At the BLYP level, a neutral vacancy on the Sc sublattice in O3-NaScO2 (28-atom host supercell) shows a total spin magnetic moment of the cell of 3 Bohr magnetons and a maximum local spin moment of 0.312 Bohr magnetons.